First-principles data

crystal	space group	case	method	remark	K0 [GPa]
CoPtPd2 intermetallic	I-4m2, #119	-	PET-OMat-S (machine-learned potential)	-	171
cadmium hafnium zirconium nitride Cd2HfZrN4	P2/m, #10	in the unit cell of Mg2HfZrN4	HISS+SOC	-	329
PbLaZnNbO6	R3, #146	-	MACE-MPA-0 (machine-learned potential)	-	94
Au3Mg intermetallic	I4/mmm, #139	-	EAM (force field)	-	132
iron cobalt germanide Fe2CoGe	P4/mmm, #123	-	rVV10	-	180
Mo2RhPt	Cmmm	-	PBEsol	-	299
zirconium palladium germanide ZrPdGe	P6_3mc, #186	-	HSE06	-	147
FeCuSi	P63/mmc	-	PBEsol	not the ground state	193